Simulation summary

[r²SCAN+rVV10] 5-fold site on the GaF₃(01-12) surface, ligand transfer F* + SiCl3(CH3) → Cl* + SiFCl2(CH3), which hands Cl to a top Ga atom (originally bonded to 5 F), surface area of 2.01 nm² per cell: r(Cl-Ga) at the TS, bond formed = 2.37 Å, r(Si-F) at the TS, bond formed = 2.20 Å, silicon-chlorine distance in the transition-state geometry, for the bond that breaks = 2.25 Å, lower bound on the magnitude of the transition-state imaginary frequency = 97 1/cm